Tetrakis(dimethylamido)hafnium adsorbed on a full inhibitor layer of 1-hexyne (bound by BuCCH + OH* → C6H9* + H2O; 5.0 per nm²) on amorphous HfO2 with 6.7 OH per nm² (1.19 nm² cell, gas at 10 Pa) was studied in transition-state theory on r²SCAN+rVV10 (remark: not checked against measurements; one patch of a glass that a learned potential made; with estimated vibrations), where its log10 of the fractional coverage of physisorbed or chemisorbed intact molecules in equilibrium with the gas at 250 °C, not counting reactions equals -8.5.